BaSnO₃/PbSn₀.₇₅Zr₀.₂₅O₃ heterojunction, coherently strained to (001)-oriented BaSnO₃
functional: a dielectric-dependent hybrid + spin-orbit coupling
remark: this method failed a lab check: barrier for electrons
conduction-band offset (second layer minus the first layer): 1.39 eV

Ge₀.₃₄₃₇₅Si₀.₆₅₆₂₅/Si heterojunction, coherently strained to (001)-oriented Si₀.₇₅Ge₀.₂₅
functional: HSE06 + spin-orbit coupling
conduction-band offset (second layer minus the first layer): -0.271 eV
valence-band offset (first layer minus the second layer): 0.237 eV
calculated energy gap of the first layer: 0.996 eV
calculated energy gap of the second layer: 0.961 eV

In0.75Al0.25As/In0.25Al0.75As0.375Sb0.625 on In0.75Al0.25As(001)
functional: HSE06 + spin-orbit coupling
conduction-band offset (second layer minus the first layer): 0.967 eV
valence-band offset (first layer minus the second layer): -0.366 eV
calculated energy gap of the first layer: 0.851 eV
calculated energy gap of the second layer: 1.45 eV

Ga₀.₈₁₂₅In₀.₁₈₇₅As/Al₀.₃₁₂₅Ga₀.₆₈₇₅As₀.₀₆₂₅P₀.₉₃₇₅ heterojunction, coherently strained to (001)-oriented GaAs
functional: HSE06 + spin-orbit coupling
conduction-band offset (second layer minus the first layer): 0.173 eV
valence-band offset (first layer minus the second layer): 0.515 eV
calculated energy gap of the first layer: 1.03 eV
calculated energy gap of the second layer: 1.72 eV